DFT results

diffusion of the pair of substitutional Co and a vacancy on Ni sites along the Σ5 (310)[001] symmetric tilt grain boundary in CsCl-type NiAl was studied in r2SCAN meta-GGA (remark: not checked against measurements), where its segregation energy relative to the same defect in bulk NiAl (negative = favourable) equals -0.04 eV.